Simulation summary

Calculations on t-ZrO2 with G0W0 from r2SCAN, with spin-orbit coupling where it matters, at 300 K yield a m*_DOS (holes, G0W0) of 9.90 m₀.

With r²SCAN, we obtain for Th3As4 (Pnma) (remark: without scattering by electrons; metallic, and in good metals electrons carry most of the heat; the lattice part leaves out scattering by electrons, so may be too high) a lattice contribution to the thermal conductivity along a at room temperature (Boltzmann transport, r2SCAN functional) of 1.15 W m⁻¹ K⁻¹, a lattice thermal conductivity along the b axis at room temperature (BTE, r2SCAN) of 2.35 W m⁻¹ K⁻¹, a lattice thermal conductivity κL in the c direction at room temperature from the phonon BTE with the r2SCAN functional of 1.13 W m⁻¹ K⁻¹, a Tr(κL)/3 of the isotopically pure material at room temperature (BTE, r2SCAN functional) of 1.54 W m⁻¹ K⁻¹ and a phonon thermal conductivity κph in the direction where it is highest, from the Boltzmann equation with r2SCAN at room temperature of 2.35 W m⁻¹ K⁻¹. Experiment gives Th3As4 (I-43d) a thermal conductivity of 5.44 W/(m K).

With HSE, we obtain for HfTiO4 (P2/c) a calculated bandgap energy of 4.98 eV. Measurements on HfTiO4 (orthorhombic, Pbcn) find an optical gap of 3.42 eV (film, annealed, indirect allowed transition, XPS Hf:Ti 0.38:0.62, optical absorption).

Calculations on ordered Ge0.5Si0.5S2 (P-4m2) (bands: hse06, direction: fastest, kelvin: 300, field: 100, length: 50) with ensemble Monte Carlo (on r2SCAN's valleys corrected by HSE06) yield an average electron transit velocity for the first 50 nm traveled in a 100 kV/cm field of 1.14 10⁷ cm/s and an electron drift mobility in the field direction from Monte Carlo simulation of 180 cm2/V·s.